Calculated properties

1. reaction CO$_2$* → CO* + O* on Ru(0001) precovered with 9.8 CO per nm², 1.02 nm² cell: rev-vdW-DF2 (remark: this method missed its lab check on clean surfaces' barriers; the barrier may be too high, as the path starts above the reactants' lowest state) transition-state energy relative to the adsorbed reactant 0.73 eV, reverse activation energy relative to the separately adsorbed products 1.35 eV
2. H-H bond scission in adsorbed H$_2$ to give 2 H* on Mo(321) precovered by 16.2 Si nm⁻², 1.11 nm² cell: r²SCAN+rVV10//rev-vdW-DF2 (remark: the same calculation in rev-vdW-DF2 missed its lab check on clean surfaces' barriers) transition-state energy relative to the adsorbed reactant 0.61 eV, reverse activation energy relative to the separately adsorbed products 1.14 eV, transition-state energy referenced to the vapour-phase reactant 0.54 eV
3. the reaction CCHCO* → CHC* + CO* on Ir(111) precovered with 4.8 CH3C per nm², 1.03 nm² cell: optB88-vdW//rev-vdW-DF2 (remark: the same calculation in rev-vdW-DF2 missed its lab check on clean surfaces' barriers) transition-state energy relative to the adsorbed reactant 0.89 eV, reverse activation energy relative to the separately adsorbed products 0.92 eV, transition-state energy relative to that on the clean surface, both referenced to the gas phase 0.44 eV
4. TiF* dissociation to Ti* + F* at the N/Ti-terminated TiN(100) surface: rev-vdW-DF2 (remark: this method missed its lab check) transition-state energy relative to the adsorbed reactant 1.32 eV
5. elementary step *SiH$_2$N(C(CH$_3$)(NCH(CH$_3$)$_2$))(CH(CH$_3$)$_2$) → *iPr-amd + *SiH$_2$ on CoSi$_2$(110) (Co/Si-terminated), iPr-amd: N,N'-diisopropylacetamidinate: optB88-vdW//rev-vdW-DF2 (remark: the same calculation in rev-vdW-DF2 missed its lab check; the barrier may be too low, as DFT didn't follow the whole path) transition-state energy relative to the adsorbed reactant 0.50 eV
6. the reaction COH* → CO* + H* on Si-terminated tetragonal MoSi2(112): r²SCAN+rVV10//rev-vdW-DF2 (remark: the same calculation in rev-vdW-DF2 missed its lab check) transition-state energy relative to the adsorbed reactant 1.02 eV
7. formation of MoF$_6$* and NH* from Mo(NH)F$_6$* on the Mo/N-terminated (001) facet of β-phase Mo$_2$N: optB88-vdW//rev-vdW-DF2 (remark: the same calculation in rev-vdW-DF2 missed its lab check) transition-state energy relative to the adsorbed reactant 0.47 eV
8. reaction Ni(CH2CHCH2)(Cp)* → Ni(CH2CHCH2)* + (Cp)* on Ni/Si-terminated NiSi(111): RPBE//rev-vdW-DF2 (remark: DFT didn't follow the whole path) transition-state energy relative to the adsorbed reactant 0.43 eV, transition-state energy referenced to the vapour-phase reactant -0.14 eV
9. the reaction CH3NCH* → CH3NC* + H* on Si-terminated C49-TiSi2(021) (axes a < c < b): r²SCAN+rVV10//rev-vdW-DF2 (remark: the same calculation in rev-vdW-DF2 missed its lab check) transition-state energy relative to the adsorbed reactant 0.76 eV
10. elementary step RuCl2(CO)2* → RuCl2(CO)* + CO* on the Ru/Si-terminated (110) surface of RuSi in the CsCl structure type: RPBE//rev-vdW-DF2 (remark: further bonds break past the saddle) transition-state energy relative to the adsorbed reactant 0.64 eV
11. *RhCl(PF3)2 → *Rh(PF3)2 + *Cl on Rh(111) predosed with hydrogen to 12.7 atoms nm⁻², lateral cell area: 1.57 nm²: r²SCAN+rVV10//rev-vdW-DF2 (remark: the same calculation in rev-vdW-DF2 missed its lab check on clean surfaces' barriers; the slab's lower magnetic state isn't used) transition-state energy relative to the adsorbed reactant 0.27 eV, transition-state energy referenced to the vapour-phase reactant -3.03 eV, transition-state energy relative to that on the clean surface, both referenced to the gas phase 0.63 eV
12. OSiO* → SiO* + O* step on the Si-terminated PtSi(011) slab (axes b < a < c): rev-vdW-DF2 (remark: this method missed its lab check) transition-state energy relative to the adsorbed reactant 1.62 eV
13. the reaction Ti(CH3NCH2)* → Ti* + CH3NCH2* on Al-terminated γ-TiAl(110): r²SCAN+rVV10//rev-vdW-DF2 (remark: the same calculation in rev-vdW-DF2 missed its lab check; the surface itself rearranges; the energy of spin polarization is rev-vdW-DF2's; a much lower path may exist; the slab's lower magnetic state isn't used) transition-state energy relative to the adsorbed reactant 1.94 eV
14. dissociation of adsorbed Al(N(CH$_3$)$_2$)2 into adsorbed Al(N(CH$_3$)$_2$) and N(CH$_3$)$_2$ on Al/Rh-terminated RhAl(110): rev-vdW-DF2 (remark: this method missed its lab check) transition-state energy relative to the adsorbed reactant 0.77 eV
15. surface decomposition of Al(CH$_3$)$_2$Cl* to Al(CH$_3$)$_2$* + Cl* on the Al termination of θ-CuAl$_2$(001): rev-vdW-DF2 (remark: this method missed its lab check) transition-state energy relative to the adsorbed reactant 0.41 eV, transition-state energy referenced to the vapour-phase reactant -0.92 eV
16. reaction chain-C6* → CCCCC* + C* on Al/Sc-terminated Al3Sc(111), chain-C6: a chain of bare carbon atoms: RPBE//rev-vdW-DF2 (remark: the surface itself rearranges) transition-state energy relative to the adsorbed reactant 1.71 eV
17. CH$_3$C(O)CHC(CH$_2$)O* dissociation to CH$_3$CCHC(CH$_2$)O* + O* on the CoAl(110) surface exposing both Al and Co: RPBE//rev-vdW-DF2 (remark: the program warned about an electronic state) transition-state energy relative to the adsorbed reactant 0.93 eV
18. the reaction CoO(Cp)* → Co(Cp)* + O* on Co(0001): optB88-vdW//rev-vdW-DF2 (remark: the same calculation in rev-vdW-DF2 missed its lab check; the barrier may be too low, as DFT didn't follow the whole path; the barrier may be far too high, as the path may not begin at the reactant's lowest pose) transition-state energy relative to the adsorbed reactant 0.88 eV